First-principles data

According to r²SCAN, the CaCl2 (111) surface (Fm-3m) (7.6 Å film) has a VBM depth below vacuum of 7.71 eV.

According to vdW-DF-C09, the point defect V_Pt^{0} in Ti4PdPt3Ge4 (P-43m) (24-atom cell, from the pure elements) (remark: doubtful: it includes the strain energy of another functional's geometry) has a defect formation energy of 3.07 eV.

According to PET-MAD-S 1.6+D3(BJ) (machine-learned potential), a sheet of MoAsBr (R3m) (1 layer) has a cleaving energy of 0.55 J m-2.

At the PBEsol level, the (110) surface of FeIrAl2 (Fm-3m) (8.3 Å film) shows a surface energy of 2.39 J m-2.

At the PBEsol level, the point defect P_Si (site 5 of 5) in CSi5 (P-6m2) (1 in 30) shows a mean density of states in a window of roughly ±0.4 eV centred on EF of 0.185 states/eV per atom.

According to AM05, the (11-20) surface of HfZr (P-6m2) (6.3 Å film) (remark: doubtful) has a mean density of states in a window of roughly ±0.2 eV centred on EF of 1.065 states/eV per atom.

According to PBE, a neutral Si vacancy (site 7 of 10) in SnGeSi10 (P1) (24-atom cell, from the pure elements) has a defect formation energy of 1.65 eV.

At the LDA level, the hcp Ni (10-10) surface (4.3 Å film) (remark: doubtful: it includes the strain energy of another functional's geometry) shows a surface energy of 2.55 J m-2. Experiment gives Ni (Fm-3m) a mean surface energy of 2.28 J/m² (solid-vapor surface).

According to PBEsol, Sn3PbSe4 (Pm-3m) has an energy relative to the composition-weighted average of PbSe and SnSe in their Fm-3m forms of 5.819 meV atom⁻¹.

According to PBEsol, Co8IrAg2Cu (Pm) has a volume of 11.9 Å³/atom.

At the r²SCAN level, the IrPtSi2 (010) surface (P2_1/m) (7.2 Å film) shows an E_vac − EF of 4.92 eV.

According to PBEsol+D3, the Ga3P2As (11-20) surface (P3m1) (5.8 Å film) has a VBM depth below vacuum of 5.29 eV.

At the PBE level, Mg3ZnSe2S2 (Cm) shows an energy relative to the composition-weighted average of Mg3ZnSe4 and Mg3ZnS4 in their Cm forms of 9.499 meV atom⁻¹.

According to LAK, the point defect V_W^{0} (site 2 of 3) in NbW3S4Se4 (P3m1) (36-atom cell) has a mean density of states in a window of roughly ±0.4 eV centred on EF of 0.338 states/eV per atom.

According to vdW-DF-cx, the (010) surface of HfTiSi2 (Pmc21) (10.2 Å film) has a mean density of states in a window of roughly ±0.2 eV centred on EF of 0.679 states/eV per atom.

According to PBEsol, scheelite LuVO4 has a maximum zone-centre vibrational frequency of the computational cell of 825.6 cm^-1.

At the optB86b-vdW level, the (0001) surface of α-quartz GeO2 (P3221) (7.7 Å film) shows an E_vac − E_CBM of 5.88 eV.

According to PBEsol, Ba3PbS2O10 (Cm) has a hole effective mass mh* harmonically averaged over directions of 2.331 m_e.

According to SCAN, the point defect Ga_Cd in cubic spinel CdCr2O4 (1 in 4) (remark: doubtful: the moment doesn't fit the electron count, so bands are partly filled on this k-mesh) has a computed maximum bandgap in the neighbourhood of the Fermi energy of 2.001 eV and a computed E_LUMO − E_HOMO of 0.000 eV.

According to MACE-MPA-0 (machine-learned potential), BPS4 (I-4) has a C44 of 28.87 GPa, a maximum zone-centre vibrational frequency of the computational cell of 579.4 cm^-1, a Poisson's ratio (Hill) of 0.243, a polycrystalline longitudinal elastic wave velocity vl of 5.154 km/s, a transverse wave speed cT in a polycrystalline solid of 3.004 km/s and a Debye characteristic temperature from elastic data of 368.6 K.

According to PET-OMat-S+D3(BJ) (machine-learned potential), Se substituting for Br (site 2 of 4) in HfZrBr8 (P2) (1 in 32) has a substitution energy of 2.55 eV.

At the PBE level, the half-Heusler LiZnP (110) surface (10.2 Å film) shows a computed minimum direct band gap of 1.316 eV.

According to LDA, the B1 AgCl (001) surface (22.2 Å film) has a VBM depth below vacuum of 5.73 eV. Measurements on AgCl (Fm-3m) find an ionisation energy of 7.55 eV (UPS).

According to GFN1-xTB (tight binding), ordered AlAs0.75P0.25 (P6_3mc) has a volume of 21.5 Å³/atom.